Computed values

α-quartz SiO2, Si_i center, charge +3, spin 1/2, about C1 symmetry, nucleus: O with 2 Si at 1.62 to 1.65 Å, 2.53 Å from the atom with the most spin
functional: HSE06
remark: this charge is never the stable one
¹⁷O principal hyperfine coupling constant (smallest in magnitude): -89.5 MHz
principal component of A(¹⁷O) with the second-largest magnitude: -89.9 MHz
principal component of A(¹⁷O) with the largest absolute value: -129 MHz
core-polarization contribution to the ¹⁷O isotropic hyperfine coupling constant: 8.81 MHz